Compound  Symmetry  Functional  Remark  Enthalpy of mixing ΔH_mix from the C2/m end members SnGe and SnC [meV/atom]
Sn4Ge3C  Cm  DFT (LDA)  doubtful: it includes the strain energy of another functional's geometry  131.0
Sn4GeC3  Cm, monoclinic  DFT (LDA)  doubtful: it includes the strain energy of another functional's geometry  178.6